{"formula": "CrB-type niobium monoboride", "sg": "Cmcm, no. 63", "case": "(001) plane strained biaxially by +0.75%", "xc": "rSCAN", "density of states within about 0.2 eV of the Fermi level [states/eV per atom]": 0.239, "mean Fermi velocity [10⁵ m/s]": 5.974, "energy relative to the unstrained cell [meV/atom]": 2.216, "mean in-plane stress, positive in tension [GPa]": 4.207}
{"formula": "Ru-Ir-Co compound Ru3Ir4Co", "sg": "Amm2, no. 38", "case": "[100] axis strained uniaxially by -1.5%", "xc": "GGA-PBEsol", "density of states within about 0.2 eV of the Fermi level [states/eV per atom]": 1.024, "energy relative to the unstrained cell [meV/atom]": 4.159, "uniaxial stress, positive in tension [GPa]": -6.914}
{"formula": "AuLi2", "sg": "Immm", "xc": "SCAN", "density of states within about 0.2 eV of the Fermi level [states/eV per atom]": 0.241, "mean Fermi velocity [10⁵ m/s]": 8.631}
{"formula": "InAl2N2Sb", "sg": "P3m1, no. 156", "xc": "N12-SX", "density of states within about 0.2 eV of the Fermi level [states/eV per atom]": 0.146}
{"formula": "SrMg2Hg2", "sg": "I4/mmm", "xc": "WC", "density of states within about 0.2 eV of the Fermi level [states/eV per atom]": 0.546}
{"formula": "Ca-Mg-Au-Ga compound Ca2MgAu4Ga3", "sg": "P-4m2, no. 115", "xc": "r2SCAN+SOC", "density of states within about 0.2 eV of the Fermi level [states/eV per atom]": 0.417}
{"formula": "Pd-Co compound PdCo6", "sg": "C2/m, no. 12", "xc": "r²SCAN", "density of states within about 0.2 eV of the Fermi level [states/eV per atom]": 0.859, "spin polarisation near the Fermi level [%]": -70.11, "largest spin moment on one atom [μB]": 1.988}
{"formula": "titanium iron aluminum oxide TiFe2AlO6", "sg": "P4/mmm, no. 123", "xc": "GGA-PBEsol", "remark": "doubtful", "density of states within about 0.2 eV of the Fermi level [states/eV per atom]": 0.771, "spin polarisation near the Fermi level [%]": -55.70, "largest spin moment on one atom [μB]": 2.132}
{"formula": "SrNbS3", "sg": "Pm-3m", "xc": "HSE", "density of states within about 0.2 eV of the Fermi level [states/eV per atom]": 0.230}
{"formula": "La2Cu4P3", "sg": "I-4m2", "xc": "optB86b-vdW", "density of states within about 0.2 eV of the Fermi level [states/eV per atom]": 0.530}
{"formula": "CSi4", "sg": "Imm2, no. 44", "xc": "HSE", "remark": "doubtful: the k-mesh, or the interpolation on it, may be too coarse", "density of states within about 0.2 eV of the Fermi level [states/eV per atom]": 0.024}
{"formula": "Hf-Al compound HfAl8", "sg": "I4/mmm, no. 139", "xc": "r2SCAN+D3(BJ)", "density of states within about 0.2 eV of the Fermi level [states/eV per atom]": 0.421}
{"formula": "Co-Ni-Cu compound CoNiCu", "sg": "P3m1, no. 156", "xc": "r2SCAN-L", "density of states within about 0.2 eV of the Fermi level [states/eV per atom]": 1.017, "mean Fermi velocity [10⁵ m/s]": 3.163, "spin polarisation near the Fermi level [%]": -68.99, "largest spin moment on one atom [μB]": 1.693}
{"formula": "V-Fe compound VFe8", "sg": "I4/mmm, no. 139", "xc": "GGA-PBEsol", "remark": "doubtful", "density of states within about 0.2 eV of the Fermi level [states/eV per atom]": 0.699, "spin polarisation near the Fermi level [%]": 20.77, "largest spin moment on one atom [μB]": 2.177}
{"formula": "Ni-Pd-Fe compound NiPd2Fe", "sg": "P4/mmm, no. 123", "case": "(001)-plane biaxial strain: +2%, cell clamped out of plane", "xc": "HSE", "density of states within about 0.2 eV of the Fermi level [states/eV per atom]": 0.491, "spin polarisation near the Fermi level [%]": -54.95, "largest spin moment on one atom [μB]": 3.706}
{"formula": "In2B2As3Sb", "sg": "Fmm2, no. 42", "case": "at p = 2 GPa", "xc": "TPSS", "density of states within about 0.2 eV of the Fermi level [states/eV per atom]": 0.071}
{"formula": "ZrTa3C4", "sg": "C2/m", "case": "+1.6% uniaxial strain along [100]", "xc": "r²SCAN", "density of states within about 0.2 eV of the Fermi level [states/eV per atom]": 0.285, "energy relative to the unstrained cell [meV/atom]": 4.161, "uniaxial stress, positive in tension [GPa]": 7.445}
{"formula": "Hf-Co compound Hf3Co", "sg": "Cmcm, no. 63", "xc": "HSE", "density of states within about 0.2 eV of the Fermi level [states/eV per atom]": 0.877}
{"formula": "strontium palladium silicide SrPd2Si2", "sg": "P4/nmm, no. 129", "xc": "r²SCAN", "density of states within about 0.2 eV of the Fermi level [states/eV per atom]": 0.429}
{"formula": "hafnium zirconium titanium nitride Hf2ZrTiN4", "sg": "C2/m, no. 12", "case": "[100] axis strained uniaxially by +1%", "xc": "GGA-PBEsol", "density of states within about 0.2 eV of the Fermi level [states/eV per atom]": 0.355, "energy relative to the unstrained cell [meV/atom]": 1.090, "uniaxial stress, positive in tension [GPa]": 3.548}
{"formula": "GeSi7C2", "sg": "Cm, no. 8", "xc": "r²SCAN", "density of states within about 0.2 eV of the Fermi level [states/eV per atom]": 0.025}
{"formula": "C54 TiGe2", "sg": "Fddd", "case": "+1% biaxial strain in the (010) plane", "xc": "r2SCAN+SOC", "density of states within about 0.2 eV of the Fermi level [states/eV per atom]": 0.344, "energy relative to the unstrained cell [meV/atom]": 3.510, "mean in-plane stress, positive in tension [GPa]": 3.413}
{"formula": "mercury tin sulfide Hg3SnS4", "sg": "Pm-3m, no. 221", "case": "at the lattice parameters of Pb3SnS4", "xc": "vdW-DF3-opt2", "density of states within about 0.2 eV of the Fermi level [states/eV per atom]": 0.255}
{"formula": "iron magnesium germanide FeMg6Ge2", "sg": "P-62m, no. 189", "xc": "HSE", "remark": "doubtful: the run may have ended in a false, metastable or unconverged electronic or spin state", "density of states within about 0.2 eV of the Fermi level [states/eV per atom]": 0.319, "spin polarisation near the Fermi level [%]": -4.89, "largest spin moment on one atom [μB]": 2.909}
{"formula": "Mg-Zn compound Mg7Zn", "sg": "P-6m2, no. 187", "case": "[1-100] axis strained uniaxially by +1%", "xc": "r²SCAN", "remark": "doubtful", "density of states within about 0.2 eV of the Fermi level [states/eV per atom]": 0.287}
{"formula": "Hf2PdSi2", "sg": "C2/m", "xc": "SOGGA11", "density of states within about 0.2 eV of the Fermi level [states/eV per atom]": 0.413}
{"formula": "Sr2AuPd3Ga4", "sg": "P-4m2", "xc": "r²SCAN", "density of states within about 0.2 eV of the Fermi level [states/eV per atom]": 0.504}
{"formula": "LaPdAs", "sg": "P-6m2", "xc": "GGA-PBEsol", "density of states within about 0.2 eV of the Fermi level [states/eV per atom]": 0.317, "mean Fermi velocity [10⁵ m/s]": 3.446, "shear modulus (Hill average) [GPa]": 43.24, "Young's modulus (Hill average) [GPa]": 113.8, "elastic constant C11 [GPa]": 194.5, "elastic constant C12 [GPa]": 109.5}
{"formula": "TaZrW2C4", "sg": "P2/m", "xc": "r2SCAN+SOC", "density of states within about 0.2 eV of the Fermi level [states/eV per atom]": 0.320}
{"formula": "Fe-Pt-Pd-Ni compound Fe4PtPdNi2", "sg": "Cmmm, no. 65", "case": "at p = 10 GPa", "xc": "GGA-PBEsol", "density of states within about 0.2 eV of the Fermi level [states/eV per atom]": 0.599, "spin polarisation near the Fermi level [%]": -36.95, "largest spin moment on one atom [μB]": 2.638, "magnetocrystalline anisotropy (positive for an easy axis) [meV/atom]": -0.069, "magnetocrystalline anisotropy per volume (positive for an easy axis) [MJ/m³]": -0.958, "orbital moment of the most magnetic element [μB]": 0.048}
{"formula": "indium copper bismuth antimonide In2Cu2BiSb", "sg": "P-4m2, no. 115", "xc": "SCAN", "remark": "doubtful: the k-mesh, or the interpolation on it, may be too coarse", "density of states within about 0.2 eV of the Fermi level [states/eV per atom]": 0.480}
{"formula": "ZrCrIr6", "sg": "P4/mmm", "xc": "r²SCAN", "density of states within about 0.2 eV of the Fermi level [states/eV per atom]": 0.715, "spin polarisation near the Fermi level [%]": 21.63, "largest spin moment on one atom [μB]": 2.307}